## bilayer of ZrSSe (S-Zr-Se from the bottom) on GaSe midway between AbbA BaC and AbbA CbA stacking, stacking listed bottom to top, anions in uppercase, layers strained to a common in-plane lattice constant
HSE06-D3(BJ) on r2SCAN+rVV10 geometries results
remark: not checked against measurements
electrostatic potential jump from the vacuum below to the vacuum above: -88.7 mV